r2SCAN meta-GGA predicts that Y4InSnN2 (space group P-6m2) has a field gradient Vzz (N) of 0.20 ×10²¹ V/m², a field gradient's asymmetry (N) of 0.00, a quadrupole coupling size (N) of 0.101 MHz and a highest NQR line (N) of 0.076 MHz.
r²SCAN+rVV10 predicts that KPbRhBr$_6$ (space group P-31c) has a field gradient Vzz (Rh) of 0.84 ×10²¹ V/m², a field gradient's asymmetry (Rh) of 0.00, a field gradient Vzz (Br) of 35.2 ×10²¹ V/m², a field gradient's asymmetry (Br) of 0.56, a quadrupole coupling size (Br) of 263 MHz and a highest NQR line (Br) of 138 MHz.
r²SCAN+rVV10 predicts that KYMgBr$_6$ (space group P-31c) has a field gradient Vzz (K) of -0.32 ×10²¹ V/m², a field gradient's asymmetry (K) of 0.00, a quadrupole coupling size (K) of 0.463 MHz, a highest NQR line (K) of 0.232 MHz, a field gradient Vzz (Y) of 0.61 ×10²¹ V/m² and a field gradient's asymmetry (Y) of 0.00.
r2SCAN meta-GGA gives La$_2$Pt$_4$Ga$_3$Sn (space group P-4m2) a field gradient Vzz (La) of 5.89 ×10²¹ V/m², a field gradient's asymmetry (La) of 0.09, a quadrupole coupling size (La) of 29.4 MHz, a highest NQR line (La) of 6.29 MHz, a field gradient Vzz (Sn) of -8.75 ×10²¹ V/m² and a field gradient's asymmetry (Sn) of 0.00.
r²SCAN+U+rVV10 gives Ge$_2$WF$_8$ (space group P-1) a field gradient Vzz (Ge) of -16.9 ×10²¹ V/m², a field gradient's asymmetry (Ge) of 0.40, a quadrupole coupling size (Ge) of 80.1 MHz, a highest NQR line (Ge) of 13.2 MHz, a field gradient Vzz (W) of 19.3 ×10²¹ V/m² and a field gradient's asymmetry (W) of 0.69.
r2SCAN meta-GGA predicts that EuGa$_2$Al$_2$ (space group I4/mmm) has a field gradient Vzz (Eu) of 3.85 ×10²¹ V/m², a field gradient's asymmetry (Eu) of 0.00, a quadrupole coupling size (Eu) of 84.0 MHz, a highest NQR line (Eu) of 25.2 MHz, a field gradient Vzz (Ga) of 0.90 ×10²¹ V/m² and a field gradient's asymmetry (Ga) of 0.00.
r²SCAN+rVV10 gives CaBi$_2$O(BO$_3$)$_2$ (space group Pnma) a field gradient Vzz (Ca) of -3.15 ×10²¹ V/m², a field gradient's asymmetry (Ca) of 0.74, a quadrupole coupling size (Ca) of 3.11 MHz, a highest NQR line (Ca) of 0.628 MHz, a field gradient Vzz (Bi) of -49.5 ×10²¹ V/m² and a field gradient's asymmetry (Bi) of 0.43.
r2SCAN meta-GGA gives TlCrP$_2$S$_7$ (space group C2) a field gradient Vzz (Tl) of 8.71 ×10²¹ V/m², a field gradient's asymmetry (Tl) of 0.78, a field gradient Vzz (Cr) of -0.76 ×10²¹ V/m², a field gradient's asymmetry (Cr) of 0.07, a quadrupole coupling size (Cr) of 2.77 MHz and a highest NQR line (Cr) of 1.38 MHz.